Simulation summary

When LaScNi2 (Amm2) is calculated with r2SCAN, the mean interband ε2 from 800 to 2500 nm is 33.
We ran r2SCAN on La2Ir4ZnAs3 (No. 115) and found that its mean interband ε2 from 800 to 2500 nm is 22.
When Ca2Au3Sn (No. 25) is calculated with r2SCAN, the mean interband ε2 from 800 to 2500 nm is 24.
We ran r2SCAN on VMoCo6 (P4/mmm) and found that its mean interband ε2 from 800 to 2500 nm is 59.